formula	system	method	remark	average length of the bonds undergoing the stretching vibration [angstrom]
(101) surface of α-cristobalite SiO₂ with 4.9 Q³ silanols/nm²	band of the Si-O stretch of OH bonded to Si (mixed with the bend of OH bonded to Si; motion of the slab's own bonds; 9 modes per cell) at the reacting site before the step O-SiMe3* + AlCl3 → O-AlCl2* + SiMe3Cl (earlier: SiMe3(NMe2) binds at O-H and loses NMe2 as HNMe2), 1.6 nm² per periodic cell	rev-vdW-DF2	-	1.645
otherwise clean Si(001) (2 × 1), top layer Ge	band of the antisymmetric Ge-Si stretch of SiH bonded to two Ge and Si (mixed with the motion of the slab's own bonds; one mode per cell) at the reacting site after the step SiH2* → SiH* + H* (bridging neighbouring atoms of two dimers in one row (Ge and Ge)), 2.4 nm² per periodic cell	PBEsol	the product may have lower forms	2.407